With PBEsol on r2SCAN+rVV10 geometries, we obtain for an unsupported 6-cation-layer Hf0.5Zr0.5O2 (111) slab cleaved from the monoclinic P21/c phase (Hf and Zr in alternate planes, bare, doped with 1 Ti for Hf per 49 Å² cell, dopants in the middle layers) (remark: not checked against measurements) a solution energy E_sol referenced to rutile-phase TiO2 and monoclinic HfO2 of 0.263 eV per Ti and a size of the change in the vacuum-level discontinuity caused by doping of 0.20 eV.

With r2SCAN on r2SCAN+rVV10 geometries, we obtain for a free-standing (001) film of 6 cation layers cut from antipolar orthorhombic (Pbca) HfO2 (indexed on a 10.0 × 5.2 × 5.0 Å cell, bare, doped with 1 Ti for Hf per 52 Å² cell, dopants in the middle layers) (remark: not checked against measurements) a solution energy E_sol referenced to rutile-phase TiO2 and monoclinic HfO2 of 0.332 eV per Ti and a size of the change in the vacuum-level discontinuity caused by doping of 0.20 eV.